Computed values

Calculations on Sc2MoZn (P4/mmm) with HSE06 hybrid DFT (remark: doubtful: it includes the strain energy of another functional's geometry) yield a heat of formation of 0.02 eV atom⁻¹.
With AM05, we obtain for Sn2Cd2Mg2Se5S (Cm) (remark: doubtful: it includes the strain energy of another functional's geometry) a heat of formation of -0.68 eV atom⁻¹.